r2SCAN gives interstitial O in amorphous InGaZnO4 of low density (5.24 g/cm³) (charge -2, as an oxide ion, with O bonded to Ga at 1.82 Å, Ga at 1.96 Å, In at 2.18 Å) (remark: a learned potential made the glass) a highest harmonic wavenumber of the defect's atoms, with the host held of 706 cm-1 and a Bader charge of that O of -1.31 e.